Calculated properties

unsupported (001) slab of rutile GeO2 (space group P42/mnm) containing 13 cation layers, clean surface by r2SCAN+rVV10 (remark: the same calculation in HSE06 missed its lab check; the k-mesh can miss a band edge) => E_vac − E_VBM(bulk) averaged over both surfaces 7.12 eV